Calculated properties

Crystal  Case  Functional  Remark  Classical turning point at 3 eV [Å]
single gas-phase pair of neutral Fe and Xe atoms  lowest-energy state found, zero impact parameter, as a function of c.m. collision energy  scalar-relativistic CCSD(T)  not checked against measurements; a point of its curve is missing  2.087